{"compound": "Bi2Te3-type diindium tritelluride", "system": "at 2 GPa", "method": "r2SCAN+D3(BJ)", "change in volume [%]": -4.933}
{"compound": "Ba₂SrI₆", "space_group": "P6̄2m, hexagonal", "system": "+1.6% uniaxial strain along [11-20]", "method": "DD-RSH-CAM", "calculated smallest direct gap [eV]": 4.448}
{"compound": "Y₂Co₄Si₃P", "space_group": "P4mm, tetragonal", "system": "-1% uniaxial strain along [110]", "method": "PBEsol", "net magnetic moment [μB/atom]": 0.1}
{"compound": "HfZr₂GeO₈", "space_group": "I4/mmm, tetragonal", "method": "r²SCAN", "volume [Å³/atom]": 10}